Calculated properties

At the DFT (r2SCAN) level, BaNbNiAs<sub>2</sub> in I-4m2, no. 119 shows a nearest-neighbour bond length d(Nb–As) of 2.51 Å, a nearest-neighbour bond length d(Ni–As) of 2.51 Å and a nearest-neighbour bond length d(Ba–As) of 3.45 Å. According to r²SCAN+U, Na<sub>2</sub>Ni<sub>2</sub>TeO<sub>6</sub> in C2/m, no. 12 has an n-type DOS effective mass of 0.48 m_0, an effective DOS N<sub>c</sub> (T = 300 K) of 8.5e+18 per cm³, an energy of the next same-spin conduction band above the lowest conduction band of 1.14 eV, a m<sub>h</sub>* of 9.0 m_0, a hole DOS mass m<sub>dh</sub> of 12 m_0 and a valence-band effective DOS at 300 K of 1.1e+21 per cm³. At the r²SCAN+rVV10 level, Rb<sub>2</sub>NaLaBr<sub>6</sub> in P2<sub>1</sub>/c, no. 14 shows a computed min. direct gap of 4.66 eV. At the DFT (r2SCAN) level, Sr<sub>3</sub>Cu<sub>2</sub>Si<sub>4</sub> in C2/m, no. 12 shows a PDOS(E<sub>F</sub>) of strontium 4d orbitals per eV per atom of Sr of 0.44, a PDOS(E<sub>F</sub>) of copper 3d orbitals per eV per atom of Cu of 0.15 and a PDOS(E<sub>F</sub>) of silicon 3p orbitals per eV per atom of Si of 0.42. At the DFT (r2SCAN) level, Na<sub>2</sub>HPO<sub>3</sub> in P2<sub>1</sub>/c, no. 14 shows a mean Bader charge on sodium atoms of 0.89 e, a mean Bader charge on hydrogen atoms of -0.62 e, a mean Bader charge on phosphorus atoms of 3.66 e and a mean Bader charge on oxygen atoms of -1.60 e. According to DFT (r2SCAN), La3Zn2Ga3 in Cmcm has an average Bader volume per La atom of 24.8 Å^3, an average Bader volume per Zn atom of 20.2 Å^3 and an average Bader volume per Ga atom of 25.2 Å^3. At the r²SCAN+U+rVV10 level, CrXeF6 in P21/c shows an E<sub>hull</sub> of 4 meV atom⁻¹, a D<sub>calc</sub> of 3.79 g/cm³ and a formation enthalpy with spin-orbit coupling of -1.888 eV per atom. According to DFT (r2SCAN), Ti<sub>3</sub>GaC in C2/m, no. 12 has a product of resistivity and electron mean free path along the least favourable axis of 39.9 ×10⁻¹⁶ Ω m². At the DFT (r2SCAN) level, CePt<sub>3</sub>B in P4mm, no. 99 shows a CIE 1976 lightness of 80, an a* of 5, a CIELAB yellow-blue coordinate b* of 1 and a C* (CIELAB color) of 5. According to r²SCAN+rVV10, C<sub>10</sub>H<sub>10</sub>ClCrNO<sub>3</sub> in P-1, no. 2 has an average Bader volume per N atom of 13.8 Å^3, an average Bader volume per H atom of 5.8 Å^3, an average Bader volume per Cr atom of 7.8 Å^3, an average Bader volume per C atom of 10.5 Å^3, an average Bader volume per O atom of 18.6 Å^3 and an average Bader volume per Cl atom of 32.3 Å^3. According to DFT (r2SCAN), Na<sub>3</sub>LiSn<sub>2</sub>O<sub>6</sub> in C2/m, no. 12 has a computed lowest direct energy gap with spin–orbit effects of 3.69 eV. According to DFT (r2SCAN), Y2Ti2O7 in Cmc21 has a stiffness matrix element C<sub>11</sub> of 284 GPa, a stiffness matrix element C<sub>12</sub> of 121 GPa, a stiffness matrix element C<sub>13</sub> of 174 GPa, a stiffness matrix element C<sub>22</sub> of 225 GPa, a stiffness matrix element C<sub>23</sub> of 95.5 GPa and a stiffness matrix element C<sub>33</sub> of 193 GPa. At the DFT (r2SCAN) level, VPd3Pt4 in I4/mmm shows a nearest-neighbour bond length d(Pd–Pt) of 2.70 Å, a nearest-neighbour bond length d(V–Pt) of 2.70 Å and a minimum Pd–Pd interatomic distance of 2.76 Å. According to r²SCAN+rVV10, La<sub>4</sub>PtSe<sub>2</sub>S in P2/m, no. 10 has a computed E<sub>g</sub> (with SOC) of 0.00 eV. According to DFT (r2SCAN), Ti<sub>4</sub>WBi<sub>2</sub> in I4/mcm, no. 140 has an electric field gradient (EFG) V<sub>zz</sub> at titanium nuclei of 2.34 ×10²¹ V/m², a η<sub>Q</sub>(Ti) of 0.55, a Ti quadrupolar coupling constant C<sub>Q</sub> (absolute value) of 14.0 MHz, a frequency of the uppermost Ti NQR line of 2.90 MHz, an electric field gradient (EFG) V<sub>zz</sub> at tungsten nuclei of 1.44 ×10²¹ V/m² and a η<sub>Q</sub>(W) of 0.00. At the DFT (r2SCAN) level, scheelite-type KTcO<sub>4</sub> shows a pressure coefficient of the band gap dE_g/dP of -43.1 meV/GPa, a computed derivative of the band gap with respect to ln V of 1.08 eV, a computed dE_g^dir/d ln V of 1.08 eV and a B of 25.1 GPa. At the DFT (r2SCAN) level, La<sub>3</sub>Zn<sub>4</sub>Al<sub>2</sub> in C2/m, no. 12 shows a mean Bader charge on lanthanum atoms of 1.34 e, a mean Bader charge on zinc atoms of -0.94 e and a mean Bader charge on aluminum atoms of -0.14 e. According to DFT (r2SCAN), CaAg<sub>2</sub>SnSe<sub>4</sub> in Imma, no. 74 has a mean Bader charge on silver atoms of 0.43 e, a mean Bader charge on calcium atoms of 1.47 e, a mean Bader charge on tin atoms of 1.23 e and a mean Bader charge on selenium atoms of -0.89 e. At the DFT (r2SCAN) level, HoScO<sub>2</sub>Se in P2<sub>1</sub>/m, no. 11 (remark: 4f levels left out) shows an E<sub>hull</sub> of 0.0 meV atom⁻¹ and a D<sub>calc</sub> of 6.29 g/cm³. At the DFT (r2SCAN) level, BaAcPuO6 in P-31c shows a valence-band effective DOS at 300 K of 2.5e+20 per cm³, a valence-band separation E<sub>v1</sub> − E<sub>v2</sub> within the VBM spin channel of 0.13 eV and a depth of the opposite-spin valence-band top below the VBM of 0.03 eV. According to DFT (r2SCAN), KLiPa2S5 in I4/mcm has an average Bader volume per K atom of 20.7 Å^3, an average Bader volume per Li atom of 3.5 Å^3, an average Bader volume per Pa atom of 19.0 Å^3 and an average Bader volume per S atom of 28.2 Å^3. At the r²SCAN+rVV10 level, Ba<sub>2</sub>SbAt in R-3m, no. 166 shows a nearest-neighbour bond length d(Ba–Sb) of 3.43 Å and a nearest-neighbour bond length d(Ba–At) of 3.78 Å. At the hybrid DFT (HSE06) level, Sm<sub>3</sub>MnGaS<sub>7</sub> in P6<sub>3</sub>, no. 173 (remark: 4f levels left out) shows a computed min. direct gap of 2.93 eV. At the DFT (r2SCAN) level, Sr<sub>2</sub>Mg<sub>12</sub>Sn<sub>7</sub> in P-6, no. 174 shows a nearest-neighbour bond length d(Mg–Sn) of 2.82 Å and a nearest-neighbour bond length d(Sr–Sn) of 3.54 Å. At the r²SCAN with spin–orbit coupling level, PbAcO<sub>2</sub>I in P2<sub>1</sub>/m, no. 11 shows a r2SCAN gap with SOC of 3.12 eV. At the DFT (r2SCAN) level, Hf<sub>3</sub>AlB<sub>4</sub> in Pmmm, no. 47 shows a product of resistivity and electron mean free path along the least favourable axis of 26.6 ×10⁻¹⁶ Ω m². According to r²SCAN+U+rVV10, SrCo<sub>2</sub>Br<sub>6</sub> in C2/c, no. 15 has a computed min. direct gap of 2.87 eV. At the DFT (r2SCAN) level, MgRhAuZn in F-43m, no. 216 shows a mean Bader charge on magnesium atoms of 1.62 e, a mean Bader charge on rhodium atoms of -0.89 e, a mean Bader charge on gold atoms of -1.16 e and a mean Bader charge on zinc atoms of 0.43 e. At the DFT (r2SCAN) level, La11Ni4Si6 in C2/m shows a Fermi-level density of states of 0.57 per eV per atom. According to r²SCAN+rVV10, C<sub>24</sub>H<sub>24</sub>MnN<sub>2</sub>O<sub>8</sub> in P-1, no. 2 has a magnetic polarization J of 0.11 T. According to r²SCAN+U, Sr<sub>4</sub>MnRuO<sub>8</sub> in Cmmm, no. 65 has a stiffness matrix element C<sub>11</sub> of 212 GPa, a stiffness matrix element C<sub>12</sub> of 75.4 GPa, a stiffness matrix element C<sub>13</sub> of 82.9 GPa, a stiffness matrix element C<sub>22</sub> of 256 GPa, a stiffness matrix element C<sub>23</sub> of 74.8 GPa and a stiffness matrix element C<sub>33</sub> of 211 GPa. At the r²SCAN+U shifted to the HSE06 gap level, Cs<sub>2</sub>MnSn<sub>3</sub>O<sub>8</sub> in R3m, no. 160 shows a RI at 589 nm (polarization ⊥ c) of 1.84 and a refractive index n in the crystallographic c direction at λ = 589 nm of 1.76.